[DFT (r2SCAN)] ScRbTe2 (R-3m): net magnetic moment μ = 0.00 μ_B/atom
[DFT (r2SCAN)] AlGaNa (P4/nmm): net magnetic moment μ = 0.00 μ_B/atom